Co$_{3}$Nb$_{3}$Ge$_{2}$Si in P$\bar{6}$2m, -2% (10$\bar{1}$0) biaxial strain | GGA-PBE | density of states within about 0.2 eV of the Fermi level 0.724 states/eV per atom | spin polarisation near the Fermi level 1.22 % | largest spin moment on one atom 0.498 μB